| Crystal | System | Functional | Remark | Result |
|---|---|---|---|---|
| wurtzite Al0.75Sc0.25N:Mg (18.8% of cation sites) with compensating N vacancies (6.25% of N sites) | stress-free, one quasi-random Al27Sc12Mg9N45 cell | HSE06 | the same calculation in r2SCAN+rVV10 missed its lab check | high-frequency dielectric constant perpendicular to the c axis 4.68; ion-clamped dielectric constant parallel to c 5.03 |
| the gas-phase reaction WO3 → WO2 + O | - | PBE0-D3(BJ) | not checked against measurements | reaction enthalpy Δ_rH at T = 298 K 583.5 kJ/mol; entropy change on reaction at a temperature of 298 K and a pressure of 1 bar 145 J/(mol K) |
| HF* → F* + H* on F-precovered Rh(111) (13.9 F atoms/nm²) | 1.01 nm² cell | harmonic transition-state theory on rev-vdW-DF2 | this method missed its lab check on clean surfaces' barriers; an adsorbed atom has sunk below the surface; the products may have a lower form, or attract | log10 of the site-normalized backward rate constant in s⁻¹ at unit coverages, 300 °C 13.1 |
| pristine NiAl(110) | surface Al atom (bonded to 6 Ni and 2 Al, and to O of the adsorbate; 0.2 Å above the adsorbate-free surface's top heavy atom) beside intact adsorbed iPrOH, coverage 1.08 per nm² | r2SCAN+rVV10 | - | shortest Al-Ni bond distance 2.50 Å; largest bond length d(Al–Ni) 2.66 Å; length of the shortest aluminum–aluminum bond 2.87 Å; largest bond length d(Al–Al) 2.89 Å; length of the Al-O bond to the adsorbed species 1.98 Å |